Relaxed structures from a DFT study of these cases:
- Pt on Si's site with added H near the interface of SiO2 on Si0.75Ge0.25(001) strained to Si
- Pt on Si's site near the interface of SiO2 on Si0.75Ge0.25(001) strained to Si

They can include metastable forms and reference structures, such as a clean host or a free molecule. Learned potentials proposed many of the starting structures, and made any amorphous part.

A periodic cell (Ge20H6O69PtSi112, charge +1, net moment 1 μB), relaxed in r2SCAN:
208
Lattice="10.8886 0 0 0 10.8886 0 0.5327 0.1803 30.2467" pbc="T T T"
O 8.331 2.719 0.247
O 2.816 8.204 0.15
Si 4.401 4.122 0.627
Si 1.656 7.109 0.582
Si 3.939 9.326 0.618
Si 1.281 1.286 0.701
Si 9.143 9.11 0.736
Si 7.253 1.573 0.752
Si 9.446 3.79 0.828
Si 7.453 7.384 0.751
Si 2.812 5.423 1.836
Si 5.582 8.211 1.933
Si 2.829 0.048 1.96
Si 5.685 2.779 2.043
Si 8.323 5.534 1.961
Si 0.096 8.211 1.956
Si 8.294 10.858 2.085
Si 0.052 2.619 2.17
Si 4.204 6.783 3.246
Si 4.217 1.414 3.312
Si 1.504 4.082 3.309
Si 1.471 9.561 3.33
Si 7.002 4.16 3.386
Si 9.702 6.818 3.369
Si 6.853 9.561 3.396
Si 9.616 1.287 3.506
Si 2.872 8.18 4.64
Si 2.88 2.77 4.699
Ge 0.143 5.42 4.749
Ge 5.535 5.455 4.73
Si 8.297 8.201 4.701
Ge 5.509 0.033 4.776
Si 8.314 2.765 4.768
Ge 0.126 10.829 4.828
Ge 1.522 1.402 6.134
Si 4.197 4.087 6.144
Ge 1.54 6.842 6.118
Ge 6.944 6.85 6.13
Si 4.153 9.512 6.124
Ge 6.929 1.422 6.162
Si 9.665 4.069 6.165
Si 9.611 9.492 6.181
Si 11.02 2.734 7.541
Si 5.548 2.764 7.544
Si 8.303 5.439 7.505
Si 2.876 5.452 7.529
Si 5.542 8.207 7.51
Si 11.006 8.163 7.515
Si 2.848 10.885 7.519
Si 8.29 10.904 7.538
Si 4.184 1.388 8.869
Si 9.638 1.392 8.905
Si 1.526 4.067 8.877
Si 6.952 4.095 8.888
Si 4.209 6.843 8.897
Si 9.652 6.799 8.86
Si 1.479 9.524 8.869
Si 6.905 9.552 8.876
Ge 11.012 5.406 10.24
Si 8.29 8.175 10.188
Si 2.885 2.743 10.278
Si 8.294 2.763 10.291
Ge 5.57 5.44 10.28
Si 2.852 8.213 10.258
Ge 5.521 10.919 10.274
Ge 11.002 10.878 10.27
Ge 1.513 6.785 11.646
Si 9.579 9.498 11.6
Ge 1.525 1.373 11.679
Ge 6.89 1.43 11.702
Si 4.221 4.082 11.699
Si 9.678 4.086 11.69
Ge 6.977 6.859 11.676
Si 4.157 9.568 11.68
Si 10.878 8.077 12.936
Si 5.548 8.232 13
Si 8.23 10.833 12.979
Si 11.026 2.719 13.054
Si 2.903 5.446 13.078
Si 8.387 5.506 13.079
Si 2.826 10.878 13.132
Si 5.559 2.813 13.167
Si 9.606 1.286 14.264
Si 1.368 9.373 14.305
Si 1.528 4.073 14.403
Si 4.267 6.883 14.389
Si 6.902 9.514 14.407
Si 4.173 1.422 14.526
Si 7.026 4.183 14.519
Pt 9.684 6.807 14.524
Si 10.89 10.73 15.588
Si 8.385 2.655 15.718
Si 2.787 8.148 15.703
Si 8.276 8.18 15.829
Ge 11.072 5.369 15.935
Ge 5.777 5.744 15.862
Ge 5.581 10.915 15.909
Si 3.027 2.979 15.98
O 1.085 0.857 16.292
Si 10.077 3.546 17.067
Si 4.224 4.606 17.117
Si 3.948 9.61 17.083
Si 9.427 9.746 17.126
Si 7.302 1.162 17.165
Si 1.839 6.583 17.181
Si 0.832 1.937 17.474
O 2.329 2.585 17.458
Ge 6.935 7.179 17.535
O 3.055 5.614 17.694
O 8.371 10.899 17.65
H 3.037 10.543 17.802
H 9.647 3.891 18.433
O 5.031 3.966 18.37
O 9.998 8.966 18.446
O 6.814 2.007 18.466
O 1.123 7.232 18.483
Si 5.317 8.572 18.626
O 0.36 1.122 18.784
Si 6.334 3.402 19.138
O 7.557 4.476 19.158
O 9.601 6.413 19.192
Si 10.637 7.675 19.209
Si 8.023 6.024 19.41
O 5.907 9.871 19.451
O 4.722 7.543 19.758
Si 10.95 1.211 20.375
O 5.865 3.108 20.634
O 9.355 1.163 20.714
O 11.032 8.136 20.702
O 0.697 2.601 20.861
O 4.652 0.797 21.037
O 7.766 6.33 20.991
Si 5.64 10.415 20.966
O 0.726 10.767 21.025
O 3.273 2.988 21.24
Si 4.55 7.671 21.376
Si 4.723 2.352 21.491
O 1.59 4.972 21.624
O 7.054 10.888 21.554
O 3.026 7.278 21.735
Si 10.943 9.436 21.668
Si 1.789 3.353 21.783
O 4.942 9.195 21.782
Si 8.603 0.262 21.851
O 9.365 9.723 21.913
O 5.514 6.655 22.167
Si 7.01 6.111 22.421
Si 2.327 6.071 22.559
O 6.994 4.553 22.876
O 5.213 2.534 23.023
O 0.8 9.148 23.059
O 8.725 1.01 23.267
O 1.513 2.818 23.278
O 3.48 5.246 23.34
O 7.664 6.981 23.617
O 1.34 6.67 23.68
Si 6.21 3.511 23.854
H 1.954 3.224 24.031
Si 0.654 8.03 24.215
O 10 7.711 24.468
Si 8.093 1.221 24.734
O 7.208 2.577 24.71
O 5.345 4.385 24.907
Si 3.919 5.131 24.884
Si 8.562 7.217 24.945
O 7.196 10.805 25.134
O 2.747 4.216 25.539
O 4.036 6.592 25.552
O 1.317 8.559 25.571
O 9.329 1.435 25.751
O 8.692 5.809 25.752
O 7.963 8.376 25.914
O 5.442 8.84 25.937
H 2.784 10.576 26.03
Si 6.887 9.567 26.144
O 0.755 2.705 26.384
Si 4.545 7.677 26.644
Si 2.131 9.428 26.666
Si 2.032 3.581 26.841
Si 10.157 2.244 26.872
O 9.35 3.612 27.22
Si 8.959 5.19 27.225
O 3.26 8.421 27.292
O 3.111 2.63 27.574
O 6.927 10.202 27.642
O 5.28 4.171 27.654
O 1.631 4.801 27.814
O 5.409 6.85 27.75
O 1.107 9.975 27.798
O 10.177 6.039 27.912
O 5.37 1.465 27.968
O 10.356 1.206 28.108
O 7.602 5.363 28.081
Si 4.562 2.836 28.247
Si 6.017 5.462 28.328
Si 6.155 0.251 28.71
Si 0.576 5.552 28.773
Si 11.022 10.782 28.802
O 9.909 9.758 29.406
O 1.372 6.761 29.498
O 5.106 10.212 29.531
H 7.703 7.329 29.564
O 7.223 0.95 29.697
O 4.413 3.129 29.838
O 10.918 4.483 29.848
O 5.75 5.389 29.936
H 2.333 2.407 29.953
O 0.942 0.349 30.126

A periodic cell (Ge20H6O69PtSi112, charge +2), relaxed in r2SCAN:
208
Lattice="10.8886 0 0 0 10.8886 0 0.5327 0.1803 30.2467" pbc="T T T"
O 2.811 8.21 0.161
O 8.331 2.723 0.255
Si 4.402 4.122 0.612
Si 1.653 7.11 0.575
Si 3.94 9.329 0.612
Si 1.28 1.284 0.689
Si 7.252 1.574 0.741
Si 7.45 7.382 0.742
Si 9.139 9.111 0.724
Si 9.452 3.792 0.822
Si 2.814 5.424 1.839
Si 5.582 8.21 1.932
Si 2.828 0.051 1.962
Si 5.681 2.779 2.043
Si 8.322 5.537 1.965
Si 0.089 8.215 1.96
Si 8.294 10.858 2.086
Si 0.059 2.62 2.169
Si 4.203 6.785 3.242
Si 4.215 1.416 3.311
Si 1.506 4.082 3.308
Si 1.47 9.563 3.325
Si 6.998 4.159 3.382
Si 9.701 6.819 3.371
Si 6.852 9.56 3.393
Si 9.616 1.291 3.498
Si 2.87 8.181 4.649
Si 2.879 2.77 4.71
Ge 5.533 5.458 4.735
Si 8.292 8.204 4.711
Ge 5.51 0.034 4.78
Si 8.313 2.767 4.775
Ge 0.143 5.421 4.756
Ge 0.124 10.831 4.832
Ge 1.516 1.403 6.14
Si 4.196 4.09 6.149
Ge 1.541 6.841 6.124
Ge 6.938 6.85 6.136
Si 4.151 9.516 6.126
Ge 6.927 1.422 6.164
Si 9.665 4.069 6.169
Si 9.61 9.495 6.184
Si 8.302 5.442 7.512
Si 2.876 5.452 7.544
Si 5.536 8.208 7.523
Si 11.005 8.163 7.524
Si 2.846 10.883 7.53
Si 11.018 2.734 7.557
Si 5.55 2.764 7.553
Si 8.29 10.906 7.551
Si 4.179 1.393 8.872
Si 9.629 1.398 8.921
Si 1.52 4.072 8.891
Si 6.949 4.103 8.894
Si 9.649 6.802 8.866
Si 4.197 6.852 8.913
Si 1.47 9.526 8.879
Si 6.901 9.555 8.882
Si 8.287 8.175 10.201
Si 2.883 2.745 10.287
Si 8.287 2.773 10.308
Ge 5.57 5.444 10.292
Ge 11.006 5.414 10.256
Si 2.836 8.217 10.281
Ge 5.518 10.921 10.281
Ge 10.999 10.876 10.288
Si 9.556 9.51 11.615
Ge 1.521 1.378 11.687
Ge 6.877 1.446 11.705
Si 4.214 4.09 11.705
Si 9.671 4.101 11.714
Ge 1.481 6.795 11.683
Ge 6.968 6.87 11.687
Si 4.148 9.577 11.684
Si 10.859 8.113 12.981
Si 5.537 8.24 13.007
Si 8.216 10.854 12.984
Si 11.025 2.722 13.064
Si 2.9 5.452 13.086
Si 8.36 5.505 13.106
Si 2.829 10.889 13.14
Si 5.548 2.819 13.177
Si 9.601 1.294 14.271
Si 1.382 9.39 14.323
Si 1.544 4.063 14.409
Si 4.266 6.886 14.394
Si 6.875 9.548 14.399
Si 4.17 1.429 14.537
Si 7.009 4.177 14.54
Pt 9.699 6.778 14.542
Si 10.901 10.749 15.592
Si 8.386 2.657 15.732
Si 2.795 8.149 15.713
Si 8.28 8.216 15.765
Ge 11.103 5.351 15.943
Ge 5.776 5.752 15.87
Ge 5.571 10.928 15.924
Si 3.034 2.981 15.995
O 1.094 0.883 16.284
Si 10.081 3.547 17.075
Si 4.233 4.607 17.132
Si 3.954 9.607 17.096
Si 9.444 9.75 17.116
Si 7.304 1.159 17.176
Si 1.855 6.582 17.194
Si 0.837 1.944 17.485
O 2.334 2.594 17.471
Ge 6.978 7.179 17.506
O 8.364 10.879 17.636
O 3.069 5.617 17.711
H 3.043 10.529 17.827
H 9.661 3.911 18.438
O 5.048 3.953 18.367
O 9.993 8.944 18.422
O 6.831 2 18.481
O 1.134 7.236 18.485
Si 5.354 8.577 18.622
O 0.353 1.113 18.777
Si 6.35 3.399 19.146
O 7.569 4.477 19.14
O 9.62 6.405 19.194
Si 10.646 7.673 19.211
Si 8.042 6.019 19.407
O 5.927 9.886 19.435
O 4.785 7.531 19.747
Si 10.956 1.219 20.375
O 5.881 3.12 20.642
O 9.363 1.176 20.717
O 11.035 8.152 20.696
O 0.714 2.612 20.833
O 4.666 0.81 21.022
O 7.768 6.328 20.979
Si 5.652 10.427 20.956
O 0.736 10.777 21.022
O 3.286 2.999 21.231
Si 4.575 7.672 21.366
Si 4.733 2.361 21.492
O 7.064 10.895 21.547
O 1.601 4.981 21.608
O 3.048 7.274 21.702
Si 10.95 9.448 21.669
Si 1.799 3.362 21.767
O 4.948 9.204 21.758
Si 8.611 0.273 21.854
O 9.373 9.735 21.912
O 5.534 6.672 22.179
Si 7.027 6.115 22.422
Si 2.343 6.079 22.541
O 7.003 4.559 22.879
O 5.22 2.541 23.024
O 0.807 9.159 23.057
O 8.726 1.02 23.27
O 1.511 2.821 23.257
O 3.491 5.254 23.33
O 7.702 6.986 23.603
O 1.359 6.686 23.661
Si 6.215 3.519 23.857
H 1.95 3.221 24.016
Si 0.674 8.039 24.212
O 10.027 7.714 24.491
Si 8.092 1.227 24.735
O 7.21 2.584 24.716
O 5.349 4.396 24.906
Si 3.921 5.138 24.876
Si 8.581 7.221 24.943
O 7.196 10.81 25.133
O 2.749 4.218 25.529
O 4.029 6.594 25.556
O 1.352 8.57 25.56
O 9.327 1.435 25.757
O 8.695 5.812 25.752
O 7.97 8.378 25.908
O 5.447 8.838 25.93
H 2.799 10.597 26.049
Si 6.89 9.566 26.135
O 0.755 2.709 26.376
Si 4.548 7.68 26.641
Si 2.147 9.438 26.667
Si 2.032 3.585 26.829
Si 10.159 2.248 26.868
O 9.356 3.616 27.227
Si 8.96 5.193 27.222
O 3.272 8.432 27.302
O 3.108 2.635 27.57
O 6.925 10.197 27.639
O 5.282 4.172 27.653
O 5.412 6.854 27.75
O 1.631 4.803 27.808
O 1.111 9.972 27.799
O 10.173 6.045 27.917
O 5.368 1.466 27.966
O 10.364 1.213 28.111
O 7.605 5.364 28.084
Si 4.56 2.837 28.237
Si 6.019 5.465 28.32
Si 6.155 0.251 28.699
Si 0.577 5.555 28.763
Si 11.025 10.783 28.794
O 9.906 9.763 29.401
O 1.374 6.763 29.496
O 5.108 10.219 29.533
H 7.697 7.321 29.558
O 7.223 0.952 29.691
O 4.409 3.128 29.834
H 2.333 2.403 29.941
O 10.925 4.491 29.852
O 5.749 5.392 29.932
O 0.937 0.342 30.131

A periodic cell (Ge20H6O69PtSi112, charge +2), relaxed in r2SCAN:
208
Lattice="10.8886 0 0 0 10.8886 0 0.5327 0.1803 30.2467" pbc="T T T"
O 2.826 8.195 0.157
O 8.343 2.706 0.253
Si 4.414 4.114 0.613
Si 1.665 7.1 0.575
Si 3.947 9.319 0.613
Si 1.287 1.27 0.688
Si 7.26 1.563 0.743
Si 7.46 7.368 0.742
Si 9.146 9.098 0.724
Si 9.461 3.779 0.821
Si 2.826 5.414 1.835
Si 5.593 8.198 1.93
Si 2.834 0.038 1.96
Si 5.69 2.767 2.042
Si 8.332 5.52 1.959
Si 0.101 8.201 1.955
Si 8.302 10.844 2.084
Si 0.068 2.607 2.166
Si 4.213 6.775 3.24
Si 4.226 1.399 3.308
Si 1.517 4.07 3.302
Si 1.48 9.549 3.323
Si 7.009 4.147 3.379
Si 9.709 6.805 3.367
Si 6.862 9.547 3.392
Si 9.624 1.278 3.495
Si 2.881 8.169 4.643
Si 2.888 2.757 4.7
Ge 0.154 5.403 4.748
Ge 5.545 5.448 4.729
Si 8.305 8.186 4.703
Si 8.322 2.752 4.768
Ge 0.13 10.816 4.826
Ge 5.517 10.908 4.777
Ge 1.53 1.386 6.129
Si 4.208 4.075 6.137
Ge 1.549 6.827 6.115
Ge 6.95 6.838 6.132
Si 4.165 9.498 6.125
Ge 6.941 1.405 6.16
Si 9.676 4.051 6.163
Si 9.62 9.478 6.177
Si 0.137 2.71 7.55
Si 5.556 2.754 7.541
Si 2.886 5.439 7.529
Si 8.317 5.426 7.501
Si 11.015 8.147 7.514
Si 5.548 8.193 7.52
Si 2.853 10.871 7.521
Si 8.297 10.884 7.541
Si 4.194 1.375 8.859
Si 9.652 1.351 8.913
Si 1.536 4.053 8.869
Si 6.975 4.076 8.878
Si 4.221 6.822 8.905
Si 9.664 6.786 8.857
Si 1.491 9.499 8.87
Si 6.918 9.534 8.884
Ge 11.02 5.394 10.241
Si 8.306 8.156 10.197
Si 2.893 2.731 10.27
Si 8.304 2.736 10.283
Ge 5.597 5.422 10.275
Si 2.857 8.196 10.269
Ge 11.014 10.834 10.292
Ge 5.525 10.907 10.269
Si 9.584 9.448 11.644
Ge 1.543 1.348 11.664
Ge 6.895 1.417 11.694
Si 9.701 4.042 11.67
Si 4.246 4.064 11.675
Ge 1.523 6.756 11.658
Ge 7.006 6.84 11.69
Si 4.169 9.554 11.679
Si 11.043 2.688 13.041
Si 10.92 8.042 13.005
Si 5.567 8.227 12.997
Si 8.231 10.828 12.975
Si 2.946 5.432 13.056
Si 8.407 5.437 13.069
Si 2.841 10.876 13.129
Si 5.557 2.798 13.158
Si 9.603 1.281 14.255
Si 1.591 4.029 14.348
Si 1.387 9.403 14.33
Si 4.283 6.884 14.378
Si 6.881 9.549 14.406
Si 4.175 1.421 14.526
Si 7.007 4.172 14.511
Pt 9.567 6.86 14.522
Si 10.884 10.754 15.606
Si 8.38 2.667 15.694
Ge 11.123 5.41 15.736
Si 2.829 8.184 15.687
Ge 5.78 5.755 15.861
Si 8.238 8.281 15.879
Ge 5.585 10.941 15.92
Si 3.041 2.978 15.985
O 1.051 0.932 16.275
Si 10.071 3.654 16.96
Si 4.209 4.631 17.115
Si 1.821 6.631 17.109
Si 3.958 9.637 17.096
Si 7.296 1.212 17.173
Si 9.409 9.817 17.166
Si 0.799 2.019 17.454
O 2.314 2.624 17.456
Ge 6.923 7.189 17.54
O 2.997 5.622 17.63
O 8.376 10.984 17.696
H 3.017 10.566 17.781
H 9.641 4.105 18.292
O 6.76 2.068 18.439
O 5.001 4.047 18.401
O 1.065 7.25 18.394
O 9.971 9.011 18.468
Si 5.316 8.592 18.649
O 11.159 1.218 18.747
Si 6.306 3.452 19.148
O 7.55 4.502 19.158
O 9.583 6.45 19.197
Si 10.623 7.705 19.194
Si 8.013 6.047 19.424
O 5.914 9.891 19.459
O 4.731 7.555 19.77
Si 10.918 1.26 20.356
O 5.85 3.137 20.64
O 9.334 1.208 20.729
O 11.072 8.159 20.67
O 0.688 2.639 20.838
O 4.648 0.82 21.028
O 7.748 6.354 20.995
Si 5.637 10.439 20.977
O 0.712 10.802 20.958
O 3.261 3.007 21.238
Si 4.551 7.69 21.393
Si 4.709 2.372 21.494
O 1.583 4.999 21.617
Si 10.952 9.468 21.625
O 7.049 10.909 21.567
O 3.026 7.296 21.733
Si 1.776 3.38 21.776
O 4.935 9.219 21.785
Si 8.602 0.275 21.854
O 9.368 9.737 21.858
O 5.514 6.684 22.194
Si 7.009 6.128 22.436
Si 2.318 6.094 22.558
O 6.99 4.567 22.877
O 5.202 2.549 23.023
O 0.803 9.192 23.021
O 8.739 0.986 23.286
O 1.485 2.838 23.264
O 3.465 5.264 23.343
O 7.688 6.992 23.618
O 1.325 6.709 23.664
Si 6.207 3.521 23.853
H 1.936 3.224 24.023
Si 0.66 8.084 24.191
O 10.007 7.781 24.473
Si 8.085 1.218 24.739
O 7.207 2.578 24.696
O 5.343 4.398 24.904
Si 3.911 5.134 24.882
Si 8.584 7.239 24.945
O 7.18 10.808 25.139
O 2.747 4.2 25.53
O 1.353 8.621 25.528
O 4.017 6.588 25.567
O 8.739 5.828 25.742
O 9.31 1.434 25.772
O 7.958 8.375 25.923
O 5.435 8.835 25.939
Si 6.878 9.563 26.143
H 2.818 10.618 26.071
O 0.753 2.692 26.381
Si 4.533 7.678 26.649
Si 2.145 9.457 26.661
Si 2.029 3.572 26.831
Si 10.152 2.247 26.876
O 9.36 3.624 27.225
Si 8.969 5.202 27.217
O 3.251 8.431 27.296
O 3.106 2.627 27.577
O 6.923 10.193 27.645
O 5.277 4.17 27.651
O 1.625 4.797 27.798
O 5.391 6.853 27.763
O 1.099 9.981 27.787
O 10.172 6.047 27.936
O 5.372 1.465 27.966
O 10.353 1.216 28.123
O 7.598 5.376 28.051
Si 4.561 2.833 28.239
Si 6.016 5.463 28.315
Si 6.155 0.249 28.703
Si 0.582 5.547 28.767
Si 11.019 10.783 28.795
O 9.908 9.753 29.401
O 1.387 6.749 29.497
O 5.107 10.216 29.535
H 7.71 7.308 29.557
O 7.226 0.945 29.694
O 4.416 3.122 29.836
H 2.343 2.387 29.94
O 10.938 4.475 29.852
O 5.77 5.377 29.931
O 0.94 0.331 30.129

A periodic cell (Ge20H6O69PtSi112, charge +1, net moment 1 μB), relaxed in r2SCAN:
208
Lattice="10.8886 0 0 0 10.8886 0 0.5327 0.1803 30.2467" pbc="T T T"
O 2.812 8.207 0.147
O 8.328 2.723 0.241
Si 4.399 4.121 0.625
Si 1.654 7.111 0.579
Si 3.934 9.329 0.616
Si 1.278 1.288 0.698
Si 7.25 1.577 0.747
Si 7.449 7.386 0.744
Si 9.139 9.11 0.732
Si 9.444 3.791 0.826
Si 2.809 5.425 1.831
Si 5.579 8.212 1.927
Si 2.826 0.051 1.957
Si 5.682 2.78 2.04
Si 8.319 5.537 1.954
Si 0.092 8.213 1.951
Si 8.291 10.86 2.078
Si 0.048 2.62 2.167
Si 4.2 6.785 3.24
Si 4.214 1.416 3.31
Si 1.501 4.083 3.304
Si 1.466 9.564 3.325
Si 6.999 4.164 3.38
Si 9.697 6.82 3.363
Si 6.848 9.564 3.388
Si 9.611 1.288 3.502
Si 2.867 8.183 4.632
Si 2.876 2.772 4.695
Ge 0.138 5.421 4.743
Ge 5.531 5.458 4.723
Si 8.29 8.204 4.692
Ge 5.506 0.034 4.77
Si 8.311 2.77 4.759
Ge 0.121 10.83 4.822
Ge 1.517 1.404 6.129
Si 4.193 4.091 6.139
Ge 1.535 6.846 6.109
Ge 6.937 6.856 6.123
Si 4.148 9.513 6.115
Ge 6.928 1.427 6.152
Si 9.662 4.071 6.16
Si 9.602 9.494 6.172
Si 11.017 2.736 7.537
Si 5.545 2.766 7.533
Si 8.3 5.446 7.493
Si 2.868 5.454 7.521
Si 5.531 8.209 7.503
Si 10.997 8.165 7.504
Si 2.844 10.885 7.51
Si 8.287 10.911 7.525
Si 4.18 1.392 8.857
Si 9.633 1.395 8.901
Si 1.52 4.072 8.873
Si 6.956 4.098 8.874
Si 4.191 6.849 8.893
Si 9.648 6.802 8.854
Si 1.471 9.521 8.857
Si 6.899 9.56 8.857
Ge 11.006 5.407 10.235
Si 8.281 8.189 10.162
Si 2.882 2.744 10.266
Si 8.299 2.778 10.283
Ge 5.544 5.418 10.254
Si 2.822 8.208 10.259
Ge 5.514 10.922 10.257
Ge 11.014 10.887 10.26
Ge 6.955 6.862 11.642
Si 9.582 9.498 11.592
Ge 1.53 1.379 11.681
Ge 6.878 1.451 11.676
Si 4.216 4.073 11.701
Si 9.689 4.083 11.699
Ge 1.496 6.77 11.667
Si 4.127 9.583 11.656
Si 8.235 10.874 12.939
Si 10.905 8.095 12.954
Si 5.501 8.237 12.957
Si 11.042 2.718 13.059
Si 2.906 5.433 13.075
Si 8.353 5.462 13.051
Si 2.832 10.887 13.135
Si 5.559 2.807 13.163
Pt 8.763 7.645 13.802
Si 9.608 1.289 14.263
Si 1.384 9.39 14.32
Si 6.908 9.514 14.329
Si 1.545 4.067 14.421
Si 4.264 6.884 14.376
Si 4.199 1.407 14.543
Si 7.024 4.168 14.517
Si 10.898 10.742 15.594
Si 8.405 2.667 15.723
Si 2.794 8.144 15.706
Ge 5.775 5.737 15.843
Ge 11.092 5.394 15.876
Ge 5.629 10.897 15.919
Si 3.045 2.967 15.988
Si 8.23 8.272 15.964
O 1.085 0.89 16.277
Si 10.107 3.591 17.042
Si 4.228 4.611 17.117
Si 3.976 9.597 17.072
Si 7.334 1.184 17.178
Si 1.83 6.572 17.167
Si 9.461 9.804 17.183
Si 0.838 1.961 17.473
O 2.348 2.579 17.471
Ge 6.915 7.13 17.555
O 3.064 5.626 17.689
O 8.422 10.964 17.717
H 3.087 10.562 17.776
H 9.654 3.939 18.4
O 5.048 4.013 18.383
O 6.792 2.024 18.459
O 1.123 7.23 18.475
O 10.025 8.992 18.484
Si 5.316 8.558 18.638
O 0.358 1.128 18.773
Si 6.337 3.417 19.148
O 7.578 4.471 19.187
O 9.604 6.434 19.211
Si 10.657 7.682 19.225
Si 8.036 6.02 19.435
O 5.917 9.856 19.454
O 4.715 7.537 19.771
Si 10.955 1.213 20.367
O 5.864 3.111 20.64
O 9.363 1.163 20.716
O 11.063 8.132 20.718
O 0.701 2.605 20.85
O 4.665 0.793 21.035
O 7.767 6.338 21.008
Si 5.65 10.409 20.969
O 0.737 10.771 21.017
O 3.275 2.98 21.242
Si 4.548 7.67 21.389
Si 4.725 2.348 21.494
O 1.595 4.973 21.616
O 7.067 10.877 21.551
O 3.024 7.285 21.748
Si 10.962 9.441 21.672
Si 1.79 3.354 21.778
O 4.949 9.193 21.789
Si 8.614 0.259 21.852
O 9.382 9.724 21.912
O 5.51 6.651 22.178
Si 7.007 6.112 22.435
Si 2.321 6.072 22.561
O 6.996 4.551 22.882
O 5.214 2.53 23.026
O 0.814 9.161 23.068
O 8.725 1.007 23.269
O 1.506 2.821 23.272
O 3.471 5.247 23.344
O 7.656 6.984 23.63
O 1.322 6.668 23.673
Si 6.209 3.509 23.858
H 1.948 3.224 24.028
Si 0.651 8.034 24.216
O 9.993 7.731 24.46
Si 8.091 1.218 24.734
O 7.207 2.574 24.712
O 5.342 4.386 24.905
Si 3.914 5.131 24.886
Si 8.563 7.222 24.951
O 7.195 10.801 25.132
O 2.745 4.211 25.538
O 4.029 6.591 25.555
O 1.317 8.545 25.576
O 9.326 1.432 25.753
O 8.705 5.812 25.751
O 7.964 8.375 25.926
O 5.443 8.836 25.933
H 2.776 10.573 26.017
Si 6.884 9.566 26.146
O 0.751 2.703 26.38
Si 4.543 7.677 26.644
Si 2.128 9.427 26.664
Si 2.026 3.58 26.84
Si 10.154 2.244 26.872
O 9.349 3.614 27.219
Si 8.958 5.191 27.225
O 3.261 8.428 27.293
O 3.103 2.63 27.577
O 6.92 10.204 27.641
O 5.271 4.173 27.652
O 1.624 4.803 27.807
O 5.405 6.851 27.751
O 1.104 9.979 27.793
O 10.17 6.041 27.919
O 5.365 1.467 27.962
O 10.353 1.208 28.11
O 7.596 5.362 28.071
Si 4.556 2.836 28.246
Si 6.012 5.462 28.326
Si 6.149 0.255 28.708
Si 0.574 5.554 28.773
Si 11.02 10.783 28.801
O 9.907 9.758 29.402
O 1.373 6.763 29.494
O 5.101 10.218 29.529
H 7.697 7.333 29.556
O 7.218 0.957 29.691
O 4.41 3.128 29.837
O 10.922 4.483 29.849
H 2.328 2.41 29.95
O 5.75 5.386 29.933
O 0.941 0.348 30.123
